Simulation summary

1. YbCoNiSi2 in F222: HSEsol (remark: doubtful: it includes the strain energy of another functional's geometry) E_mix (ref. YbNi2Si2 and YbCo2Si2, both I4/mmm) -20.01 meV atom⁻¹